First-principles data

At the PET-OMat-S (machine-learned potential) level, ordered Zn$_{0.75}$Hg$_{0.25}$S$_{0.75}$Te$_{0.125}$Se$_{0.125}$ [Imm2] shows a volume of 23.3 Å³ per atom.